crystal  case  theory  remark  net spin on the atom (in its Voronoi cell) [electrons]
ferroelectric orthorhombic hafnium oxide  F dopant on an O site neighboring an Al dopant on a Hf site (FO–AlHf), charge -1, spin 1/2, on the O site with 3 Hf at a mean 2.10 Å, about C1 symmetry, nucleus: Hf with 6 O at 2.05 to 2.38 Å and 1 F at 2.47 Å, with the most spin  PBEsol on HSE06 geometries  this charge is never the stable one; the electron may be partly the host's own  0.228
4H-silicon carbide  F at an interstitial site neighboring a B dopant on a C site (F(i)–B(C)), 4H polytype, charge -1, spin 1/2, on the quasi-cubic site of C, about Cs symmetry, nucleus: Si with 1 F at 1.88 Å, 3 C at 1.88 to 1.94 Å and 1 B at 2.03 Å, 2.03 Å from the atom with the most spin, mean of 2 alike  PBEsol on HSE06 geometries  this charge is never the stable one  0.052